Computed values

CCSD(T)//ωB97X-D3(BJ) gives the gas-phase dissociative electron attachment e⁻ + WSCl2 → WCl2 + S⁻ (remark: not checked against measurements; a ground state's spin is unsure) a reaction threshold energy from thermochemistry at 0 K of 3.53 eV. PBE0-D3(BJ)//ωB97X-D3(BJ) predicts that the gas-phase ion-pair formation e⁻ + Ru(O2CH)2 → Ru(O2CH)⁺ + O2CH⁻ + e⁻ (remark: not checked against measurements) has a reaction threshold energy from thermochemistry at 0 K of 8.83 eV. PBE0-D3(BJ)//ωB97X-D3(BJ) gives the dissociative attachment of a free electron to GaFI (gas phase, products GaI⁻ and F) (remark: not checked against measurements) a reaction threshold energy from thermochemistry at 0 K of 2.68 eV. B2GP-PLYP-D3(BJ)//ωB97X-D3(BJ) gives O⁺ fragment ion production via e⁻ + MoO2Cl(NH2) → MoOCl(NH2) + O⁺ + 2e⁻ in the gas phase (remark: not checked against measurements; a ground state's spin is unsure) a reaction threshold energy from thermochemistry at 0 K of 20.42 eV. CCSD(T)//ωB97X-D3(BJ) predicts that the gas-phase dissociative electron attachment e⁻ + BF3(SMe2) → BF2(SMe2) + F⁻ (remark: not checked against measurements) has a reaction threshold energy from thermochemistry at 0 K of 3.88 eV. ωB97M-V//ωB97X-D3(BJ) gives the gas-phase DI channel e⁻ + TaO2I → 2e⁻ + TaOI⁺ + O (remark: not checked against measurements) a reaction threshold energy from thermochemistry at 0 K of 14.68 eV. PBE0-D3(BJ)//ωB97X-D3(BJ) gives the gas-phase dissociative ionization e⁻ + InH2Ph → InH2 + Ph⁺ + 2 e⁻ (remark: not checked against measurements) a reaction threshold energy from thermochemistry at 0 K of 11.31 eV. ωB97M-V//ωB97X-D3(BJ) gives the gas-phase dissociative electron attachment e⁻ + Mo(NtBu)2Br → Mo(NtBu)Br + NtBu⁻ (remark: not checked against measurements) a reaction threshold energy from thermochemistry at 0 K of 4.03 eV. B2GP-PLYP-D3(BJ)//ωB97X-D3(BJ) gives the gas-phase dissociative electron attachment e⁻ + CF3COMe → CF3C(O)CH2⁻ + H (parent molecule: 1,1,1-trifluoroacetone) (remark: not checked against measurements) a reaction threshold energy from thermochemistry at 0 K of 1.44 eV. PBE0-D3(BJ)//ωB97X-D3(BJ) gives the gas-phase ion-pair formation e⁻ + IrO(OH) → IrO⁺ + OH⁻ + e⁻ (remark: not checked against measurements) a reaction threshold energy from thermochemistry at 0 K of 12.02 eV. ωB97M-V//ωB97X-D3(BJ) gives the electron-induced heterolytic cleavage CCl3I → CCl2I⁺ + Cl⁻ in the gas phase (remark: not checked against measurements) a reaction threshold energy from thermochemistry at 0 K of 7.10 eV. B2GP-PLYP-D3(BJ)//ωB97X-D3(BJ) predicts that the gas-phase ion-pair formation e⁻ + MoCp(OH) → Mo(OH)⁺ + Cp⁻ + e⁻ (remark: not checked against measurements) has a reaction threshold energy from thermochemistry at 0 K of 9.98 eV. B2GP-PLYP-D3(BJ)//ωB97X-D3(BJ) predicts that the gas-phase ion-pair formation e⁻ + GaFI2 → GaFI⁺ + I⁻ + e⁻ (remark: not checked against measurements) has a reaction threshold energy from thermochemistry at 0 K of 8.02 eV. PBE0-D3(BJ)//ωB97X-D3(BJ) predicts that the electron-induced heterolytic cleavage SiHF3 → SiHF2⁺ + F⁻ in the gas phase (remark: not checked against measurements) has a reaction threshold energy from thermochemistry at 0 K of 12.01 eV. PBE0-D3(BJ)//ωB97X-D3(BJ) predicts that the gas-phase DEA reaction AsH3 + e⁻ → AsH2 + H⁻ (remark: not checked against measurements) has a reaction threshold energy from thermochemistry at 0 K of 2.45 eV. PBE0-D3(BJ)//ωB97X-D3(BJ) gives the gas-phase dissociative electron attachment e⁻ + LaCl2(SMe) → LaCl(SMe)⁻ + Cl (remark: not checked against measurements) a reaction threshold energy from thermochemistry at 0 K of 4.32 eV. r2SCAN-D4//ωB97X-D3(BJ) predicts that the gas-phase dissociative electron attachment e⁻ + HfCp(NH2)2 → Hf(NH2)2 + Cp⁻ (remark: not checked against measurements; the spin-orbit correction may lower a closed shell slightly too much) has a reaction threshold energy from thermochemistry at 0 K of 2.90 eV. CCSD(T)//ωB97X-D3(BJ) gives the gas-phase dissociative electron attachment e⁻ + AlMe(Me-amd) → AlMe + Me-amd⁻ (Me-amd: N,N'-dimethylacetamidinato) (remark: not checked against measurements) a reaction threshold energy from thermochemistry at 0 K of 1.62 eV. r2SCAN-D4//ωB97X-D3(BJ) gives the electron-induced heterolytic cleavage O3 → O2⁺ + O⁻ in the gas phase (parent molecule: ozone) (remark: not checked against measurements) a reaction threshold energy from thermochemistry at 0 K of 11.86 eV. ωB97M-V//ωB97X-D3(BJ) gives the gas-phase EI fragmentation InOBr + e⁻ → [InO]⁺ (ion–neutral complex) + Br + 2e⁻ (remark: not checked against measurements) a reaction threshold energy from thermochemistry at 0 K of 11.45 eV. r2SCAN-D4//ωB97X-D3(BJ) gives the gas-phase ion-pair formation e⁻ + SnMe3(iPr) → SnMe3⁻ + iPr⁺ + e⁻ (remark: not checked against measurements) a reaction threshold energy from thermochemistry at 0 K of 8.22 eV. B2GP-PLYP-D3(BJ)//ωB97X-D3(BJ) gives electron-attachment-induced dissociation of gaseous AlCl3·THF into AlCl2·THF and a free Cl⁻ ion (thf: tetrahydrofuran) (remark: not checked against measurements) a reaction threshold energy from thermochemistry at 0 K of 1.85 eV. B2GP-PLYP-D3(BJ)//ωB97X-D3(BJ) predicts that the gas-phase dissociative electron attachment e⁻ + ZrCl2(OtBu) → ZrCl(OtBu) + Cl⁻ (remark: not checked against measurements; a ground state's spin is unsure) has a reaction threshold energy from thermochemistry at 0 K of 1.93 eV. PBE0-D3(BJ)//ωB97X-D3(BJ) predicts that the gas-phase DI channel e⁻ + TiF(OH)3 → 2e⁻ + Ti(OH)3⁺ + F (remark: not checked against measurements) has a reaction threshold energy from thermochemistry at 0 K of 13.02 eV.